When PtSi (platinum silicide) (space group Pmmn, No. 59) (fixed NiSi cell) is calculated with WC+SOC, the electronic density of states near the Fermi level (within about 0.2 eV) is 0.093 states/eV per atom.
When CrP (chromium phosphide) (space group P63/mmc, No. 194) (starting prototype: wurtzite) is calculated with DFT-PBEsol, the electronic density of states near the Fermi level (within about 0.2 eV) is 0.832 states/eV per atom, the spin polarization near EF is 41.67 %, the highest spin magnetic moment among all atomic sites is 1.065 μ_B and the relative energy E_rel (reference: Pnma structure) is 584.4 meV/atom.
When Sr2BiTaO6 (space group P4/mmm) is calculated with DFT-PBE, the electronic density of states near the Fermi level (within about 0.2 eV) is 0.109 states/eV per atom.
When TaWSe4 (space group P-6m2) is calculated with LAK, the electronic density of states near the Fermi level (within about 0.2 eV) is 0.397 states/eV per atom.
We ran WC on ScNbP2Cl2 (space group P-6m2) and found that its electronic density of states near the Fermi level (within about 0.2 eV) is 0.574 states/eV per atom.
We ran DFT-PBE on CsCl-type ruthenium monosilicide ((001) biaxial strain, ε = -2%) (remark: doubtful) and found that its electronic density of states near the Fermi level (within about 0.2 eV) is 0.115 states/eV per atom.
When SrAg2Al2 (space group I4/mmm, No. 139) (fixed SrAg2Sn2 cell) is calculated with DFT-r2SCAN, the electronic density of states near the Fermi level (within about 0.2 eV) is 0.530 states/eV per atom.
We ran DFT-PBEsol on Ag4In2SnSb (space group Pmm2, No. 25) (at 4.5 gigapascals) and found that its electronic density of states near the Fermi level (within about 0.2 eV) is 0.385 states/eV per atom.
We ran LAK on Co3Sn3Si (space group Cm, No. 8) ((001) biaxial strain, ε = +2%) and found that its electronic density of states near the Fermi level (within about 0.2 eV) is 0.537 states/eV per atom.
When ZrCoSi2 (space group P4/mmm) is calculated with DFT-PBE, the electronic density of states near the Fermi level (within about 0.2 eV) is 0.648 states/eV per atom and the Fermi velocity averaged over the Fermi surface is 3.862 10⁵ m/s.
When TiPt (space group Pm-3m, No. 221) (fixed HfPt cell) is calculated with r2SCAN+rVV10, the electronic density of states near the Fermi level (within about 0.2 eV) is 1.506 states/eV per atom, the Fermi velocity averaged over the Fermi surface is 3.525 10⁵ m/s, the spin polarization near EF is 45.92 % and the highest spin magnetic moment among all atomic sites is 0.681 μ_B.
When B2 TaMo ([001], [110] shear strain component = +5.4%) is calculated with LDA (VWN), the electronic density of states near the Fermi level (within about 0.2 eV) is 0.577 states/eV per atom and the Fermi velocity averaged over the Fermi surface is 8.122 10⁵ m/s.